Ba2Y2Ag2S2Te3Se in Cm; PET-OMAD-S (machine-learned potential); bulk modulus B0: 46 GPa
orthorhombic BaCa2S3 in Immm, orthorhombic; SevenNet-l3i5 (machine-learned potential); lowest Γ-point phonon frequency excluding acoustic modes (imaginary reported as negative): -25.66 1/cm